First-principles data

* MgZrAuAg (F-43m): PBEsol bulk modulus B0 118 GPa
* AuNiTe2 (R-3m): TM N(E) within ~0.2 eV of EF 0.625 states/eV per atom, mean Fermi velocity ⟨vF⟩ 6.606 10⁵ m/s
* ZrAu (P4/nmm): r2SCAN (remark: without LO-TO splitting) maximum zone-center phonon frequency (no LO-TO splitting) 213 cm⁻¹
* HfSe2 (R-3m): rev-vdW-DF2 volume per atom 25.8 A^3/atom
* InAl4N5 (Imm2): PBEsol mean long-wavelength refractive index 2.280
* Ti2NbTa3N6 (R3), in the Ti2NbMo3N6 lattice: r2SCAN (remark: doubtful: differences from other cells or methods may come from unequal k-meshes, smearings or other settings) ρ(300 K) 24.5 micro-ohm cm
* Rb3LuCl6 (R-3): HISS calculated bandgap energy 7.12 eV
* Mo2AsP (Pmn21): r2SCAN ρ(300 K) 52.5 micro-ohm cm